Simulation summary

Ti₂GeO₆ (P4₂/mnm)
functional: DFT (r2SCAN)
mass density: 4.85 g/cm3
energy relative to competing phases: 34 meV/atom
cohesive energy per atom: 6.16 eV/atom

CO₂ (P4₂/mnm)
functional: r2SCAN+rVV10
mass density: 1.81 g/cm3
energy relative to competing phases: 9 meV/atom
cohesive energy per atom: 5.84 eV/atom
experimental value: CO2 (solid, Pa-3): density = 1.56 g/cm³ (solid)

HoNi₄In (F4̄3m)
functional: DFT (r2SCAN)
mass density: 10.14 g/cm3
energy relative to competing phases: -33 meV/atom
density of states at the Fermi level: 0.72 per eV per atom

ZnInGa2AsS4 (P1)
functional: r2SCAN+rVV10
mass density: 4.28 g/cm3
cohesive energy per atom: 3.61 eV/atom

Tl₂CoTeO₇ (Imma)
functional: r2SCAN+U
mass density: 8.60 g/cm3
energy relative to competing phases: 27 meV/atom
density of states at the Fermi level: 0.02 per eV per atom

Ca2ScRu2 (I4/mmm)
functional: DFT (r2SCAN)
mass density: 4.91 g/cm3
energy relative to competing phases: 193 meV/atom
cohesive energy per atom: 4.21 eV/atom
density of states at the Fermi level: 0.86 per eV per atom

Pd₂CuAl₃ (P3̄m1)
functional: DFT (r2SCAN)
mass density: 7.17 g/cm3
energy relative to competing phases: 15 meV/atom
cohesive energy per atom: 4.50 eV/atom
density of states at the Fermi level: 0.21 per eV per atom

NaSr₅Zn₆O₁₂ (Pmn2₁)
functional: DFT (r2SCAN)
mass density: 5.33 g/cm3
energy relative to competing phases: 27 meV/atom
cohesive energy per atom: 4.33 eV/atom
density of states at the Fermi level: 0.25 per eV per atom

NaLiRh₅Au₅In₂₀ (Cm)
functional: DFT (r2SCAN)
mass density: 9.29 g/cm3
energy relative to competing phases: 36 meV/atom
cohesive energy per atom: 3.33 eV/atom
density of states at the Fermi level: 0.38 per eV per atom

LiHfCu₂ (I4̄2m)
functional: DFT (PBEsol)
mass density: 8.75 g/cm3
energy relative to competing phases: 104 meV/atom
density of states at the Fermi level: 0.52 per eV per atom

MnTa₃S₆ (P6₃22)
functional: r2SCAN+rVV10
mass density: 7.29 g/cm3
energy relative to competing phases: -34 meV/atom
cohesive energy per atom: 5.99 eV/atom
density of states at the Fermi level: 0.27 per eV per atom

Pt₂Cu (P3̄m1)
functional: DFT (r2SCAN)
mass density: 17.69 g/cm3
energy relative to competing phases: 33 meV/atom
cohesive energy per atom: 5.21 eV/atom
density of states at the Fermi level: 0.98 per eV per atom